| formula | system | theory | remark | result |
|---|---|---|---|---|
| pair of neutral He and Hg atoms in vacuum | lowest electronic state found, relative to the separated-atom limit | scalar-relativistic PBE0 | not checked against measurements | interaction energy (1.4 Å apart) 5.857 eV; interaction energy (1.5 Å apart) 4.225 eV; interaction energy (1.6 Å apart) 3.084 eV; interaction energy (1.8 Å apart) 1.679 eV; interaction energy (2 Å apart) 0.925 eV; interaction energy (2.2 Å apart) 0.508 eV |
| indiffusion of atomic carbon at the nickel/silicon-terminated NiSi(111) surface | axes b < a < c, 1.3 C atoms/nm², from its most stable site on the surface to that up to 2.15 Å deep | rev-vdW-DF2 + harmonic transition-state theory | not checked against measurements; the saddle leads to a state with a displaced host atom | log10 of the rate constant in s⁻¹ (200 °C) -3.9; log10 of the rate constant in s⁻¹ (300 °C) -0.9; log10 of the rate constant in s⁻¹ (400 °C) 1.2 |